DFT results

[optB88-vdW//r²SCAN+rVV10] a-Si3N4 with 4.3 NH2/nm² and 4.3 NH/nm², reaction SiMe3(NHSiMe3) → hmds* + H* (by N-H scission, opening one of the surface's Si-N bonds; SiMe3(NHSiMe3) = hexamethyldisilazane), surface cell area 1.16 nm² (remark: r2SCAN+rVV10 missed its lab check on barriers; its edge-sharing tetrahedra may be unusually reactive; one patch of a glass that a learned potential made; the saddle covers only part of the step; the slab has a lower form): activation energy E_a referenced to the adsorbed state = 1.95 eV, saddle-point energy relative to the isolated reactants = 0.95 eV
[rev-vdW-DF2//r²SCAN+rVV10] H-covered Si(001)-2×1, reaction SiH3CH3(g) + H* → SiH2CH3* + H2(g) (exchange with a surface group; the two bonds swap partners) at a surface Si atom, 2.36 nm² cell (remark: not checked against measurements): forward barrier from the adsorbed state = 2.34 eV, ΔE_TS (vs. separated reactants) = 2.08 eV, ΔE‡_rev (adsorbed products → TS) = 2.42 eV, overall energy barrier including desorption (largest rise from any state to a subsequent one) = 2.34 eV